Simulation summary

Calculations on monoclinic Hg4 Mg1 Se6 Zn1 in Cm, No. 8 with PET-OMat-S+D3(BJ) (machine-learned potential) yield a bulk modulus of 49 GPa.
With DFT (r2SCAN), we obtain for orthorhombic Ge1 Nb2 Si1 W1 in Pmc21, No. 26 a bulk modulus of 214 GPa.
With DFT-PBEsol, we obtain for tetragonal Bi2 S1 Sc2 Sr2 in I4/mmm, No. 139 a bulk modulus of 49 GPa.
With PET-MAD-S 1.6 (machine-learned potential), we obtain for cubic Ag1 Ba1 Si1 in P213, No. 198 a bulk modulus of 48 GPa.
Calculations on Sc2Zr2Fe2SiGe3 in Cm with MACE-MPA-0 (machine-learned potential) yield a bulk modulus of 121 GPa.
Calculations on orthorhombic Co1 Mg3 Rh3 Ti1 in I212121, No. 24 with MACE-MPA-0 (machine-learned potential) yield a bulk modulus of 128 GPa.
Calculations on Sc4Ni4Ga3Si in P2/m with DFT-PBEsol yield a bulk modulus of 134 GPa.
Calculations on orthorhombic ordered Cd0.75Hg0.25Se0.25S0.75 in Amm2, No. 38 with DFT-PBEsol yield a bulk modulus of 59 GPa.
With SevenNet-0 (machine-learned potential), we obtain for orthorhombic Al1 Mg2 Pt3 in Cmmm, No. 65 a bulk modulus of 144 GPa.
With PET-OMat-S (machine-learned potential), we obtain for tetragonal Co2 Ge2 Pd1 in P4/mbm, No. 127 a bulk modulus of 170 GPa.
Calculations on monoclinic Ag8 Ga1 Zn2 in C2/m, No. 12 with DFT-PBEsol yield a bulk modulus of 114 GPa.
With hybrid DFT (HSE06), we obtain for cubic Ba3 F8 Ra1 in Pm-3m, No. 221 a bulk modulus of 56 GPa.